Crystal; Space group; Case; Functional; Remark; Result; measured
Bi2Te2Se; R-3m, No. 166; two-dimensional structure, 2 layers; PBE0@PBE; -; calculated direct band gap 1.276 eV; Bi2Te2Se (R-3m): band gap = 0.3 eV (n-type)
NbMoS2Se2; P-6m2, No. 187; antimony dopant on a selenium site, 1 in 8; rev-vdW-DF2; doubtful: it includes the strain energy of another functional's geometry; energy of substitution 1.3 eV; -
In5GaP6; P31m; -; PET-OMAD-S (machine-learned potential); -; bulk modulus K 66 GPa; -
Al3Co; Pm-3m; -; PBEsol; -; "mixing enthalpy (reference states: Al and Co, both in space group Fm-3m) -222.8 meV/atom; Poisson's ratio (Voigt–Reuss–Hill average) 0.285; isotropic aggregate VP 7.188 km s⁻¹; transverse sound velocity vt of the polycrystalline aggregate 3.942 km s⁻¹; ΘD (elastic) 552.1 K"; -
CsI3(001) surface; Pnma, No. 62; 5.2 Å film; PBE; -; surface energy γ 0.0 J m⁻²; -
NiAg2Al3(110) surface; P4/mmm, No. 123; 6.3 Å film; PBE; -; "⟨dNN⟩ 2.638 Å; distance between the top and bottom atomic planes of the slab 4.312 Å; minimum atomic pair distance r_min 2.410 Å"; -
ordered Ga0.25Al0.75Sb(11-20) surface; R3m, No. 160; 6.5 Å film; r2SCAN+D3(BJ); doubtful: the gap is so narrow that the bands may be crossed or inverted; calculated bandgap 0.1 eV; -
ordered W0.5Mo0.5Te0.5S1.5; -; two-dimensional structure; Stillinger-Weber (force field); -; E_mix (reference: WMoS4 and WMoTe4 sheets of the same type) 23.89 meV/atom; -
SnPt2Se6; P-3m1, No. 164; phosphorus dopant on a selenium site (site 1 of 3), 1 in 24; PBE; doubtful: it includes the strain energy of another functional's geometry; energy of substitution 0.4 eV; -
ordered YSc0.5In0.5N2(11-20) surface; R-3m, No. 166; 8.3 Å film; HSEsol; -; valence band maximum below the vacuum level 3.8 eV; -
zinc-blende TiC; F-43m; (110) surface, 14.9 Å film; HSE06; -; valence band maximum below the vacuum level 3.9 eV; -
ordered GaP0.25As0.25Sb0.5(010) surface; Cm, No. 8; 10.3 Å film; HSE06@PBE; -; electron affinity 3.9 eV; -